Simulation summary

With r2SCAN meta-GGA, we obtain for rhombohedral Ce8CN3Cl4 (No. 166) a heat of formation of -1.68 eV atom⁻¹.

With r2SCAN+rVV10, we obtain for triclinic C14H9MnO7 (No. 2) a heat of formation of -0.41 eV atom⁻¹.

With r2SCAN meta-GGA, we obtain for tetragonal silver(I) telluride (No. 129) a heat of formation of -0.07 eV atom⁻¹. Experiment gives Ag2Te (P21/c) a formation enthalpy of -37.2 kJ/mol (298 K).

Calculations on Rh6Ga5Al (Immm) with r2SCAN meta-GGA yield a heat of formation of -0.80 eV atom⁻¹.

Calculations on tetragonal ordered RbI0.5Br1.5 (No. 137) with r2SCAN+rVV10 yield a heat of formation of -1.30 eV atom⁻¹.

With r2SCAN+rVV10, we obtain for orthorhombic Sr2ZnBiSb (No. 36) a heat of formation of -0.92 eV atom⁻¹.

With r2SCAN+rVV10, we obtain for Li2CaRuCl8 (P-1) a heat of formation of -1.70 eV atom⁻¹.

With r2SCAN+rVV10, we obtain for triclinic C26H22CuN4O10 (No. 2) a heat of formation of -0.22 eV atom⁻¹.

Calculations on MnPt3 (P63/mmc) with r2SCAN meta-GGA yield a heat of formation of -0.48 eV atom⁻¹.

Calculations on Au3Sn2Sb2 (C2/m) with r2SCAN+rVV10 yield a heat of formation of -0.04 eV atom⁻¹.

With r2SCAN meta-GGA, we obtain for triclinic BiInTa2O8 (No. 2) a heat of formation of -2.50 eV atom⁻¹.

Calculations on orthorhombic Eu2VSbO7 (No. 46) with r2SCAN meta-GGA yield a heat of formation of -2.72 eV atom⁻¹.

With r2SCAN meta-GGA, we obtain for Ti4GeC2Sb (P-6m2) a heat of formation of -0.81 eV atom⁻¹.

With r2SCAN meta-GGA, we obtain for monoclinic TaPd2Au6 (No. 12) a heat of formation of -0.13 eV atom⁻¹.

With r2SCAN meta-GGA, we obtain for ZrTi5Co4 (P4/mmm) a heat of formation of -0.30 eV atom⁻¹.

Calculations on Co6Ni5Pt (Immm) with r2SCAN meta-GGA yield a heat of formation of -0.03 eV atom⁻¹.

Calculations on Pt6AlSn (P4/mmm) with r2SCAN meta-GGA yield a heat of formation of -0.56 eV atom⁻¹.

With r2SCAN meta-GGA, we obtain for rhombohedral CaMg4Zn2 (No. 166) a heat of formation of -0.09 eV atom⁻¹.

With r2SCAN+rVV10, we obtain for triclinic C14H21NO2S (No. 1) a heat of formation of -0.19 eV atom⁻¹.

Calculations on tetragonal BaMg2PtSi (No. 107) with r2SCAN meta-GGA yield a heat of formation of -0.62 eV atom⁻¹.

With r2SCAN+rVV10, we obtain for Pr7C3I10 (P-1) a heat of formation of -1.38 eV atom⁻¹.

Calculations on monoclinic C12H14CdN4O7S (No. 9) with r2SCAN+rVV10 yield a heat of formation of -0.23 eV atom⁻¹.

Calculations on NaSrCmWO6 (F-43m) with r2SCAN meta-GGA yield a heat of formation of -2.67 eV atom⁻¹.

With r2SCAN+U, we obtain for monoclinic CuNiF4 (No. 7) a heat of formation of -2.05 eV atom⁻¹.